Calculated properties

* Ru(dmpd)2 adsorbed on Ru(0001) precovered with 7.5 CO per nm², 1.59 nm² cell, dmpd: 2,4-dimethylpentadienyl: optB88-vdW//rev-vdW-DF2 (remark: the same calculation in rev-vdW-DF2 missed its lab check on clean surfaces) adsorbate binding energy (negative = attractive) -1.41 eV, adsorption energy relative to that on the clean surface (positive = destabilized) 0.01 eV
* adsorbed (CH₃)₂NNH₂ on Ir(111) with preadsorbed Cl at 7.8 atoms/nm², surface cell area 1.03 nm²: r2SCAN+rVV10//rev-vdW-DF2 (remark: the same calculation in rev-vdW-DF2 missed its lab check on clean surfaces; the search may have missed a lower arrangement of the layer) adsorbate binding energy (negative = attractive) -1.60 eV, adsorption energy relative to that on the clean surface (positive = destabilized) 0.59 eV
* adsorbed AlH$_3$(N(CH$_3$)$_3$) on Rh(111) bearing 11.9 preadsorbed Al per nm², 1.01 nm² cell: r2SCAN+rVV10//rev-vdW-DF2 (remark: the same calculation in rev-vdW-DF2 missed its lab check on clean surfaces; the search may have missed a lower arrangement of the layer; the slab's lower magnetic state isn't used) adsorbate binding energy (negative = attractive) -2.11 eV
* adsorbed AlH$_3$(N(CH$_3$)$_3$) on Mo(110) bearing 8.0 preadsorbed Cl per nm², 1.12 nm² cell: optB88-vdW//rev-vdW-DF2 (remark: the same calculation in rev-vdW-DF2 missed its lab check on clean surfaces; the layer rearranges into a higher form than its reference, and a lower one may exist; it may split as it lands) adsorbate binding energy (negative = attractive) -1.75 eV